First-principles data

At the rev-vdW-DF2 level, CaAuAg (Imma, No. 74) (remark: doubtful: it includes the strain energy of another functional's geometry) shows a formation energy per atom of -0.48 eV/atom. At the PBEsol level, Na4BaSr3As4 (P-43m, No. 215) shows a formation energy per atom of -0.83 eV/atom.